DFT results

| crystal | symmetry | system | method | remark | relaxed ΔW_sep per Ti atom (bulk-to-surface E_seg, negative if embrittling) [eV] | relative shift of the relaxed separation work from the pure-crystal value [%] |
|---|---|---|---|---|---|---|
| iridium | Fm3̄m | decohesion at a (111) layer of titanium atoms substituting for iridium, 3.91 Ti per nm² or 1 per 4 primitive cells of the plane, neutral cell, cut between atomic planes 2.22 Å apart | r2SCAN+rVV10 on r2SCAN geometries | the same calculation in r2SCAN missed its lab check | 0.37 | 3.9 |